Crystal	Symmetry	Method	ΔEf [eV per atom]
Co3Si5	Cmcm	r2SCAN meta-GGA	-0.39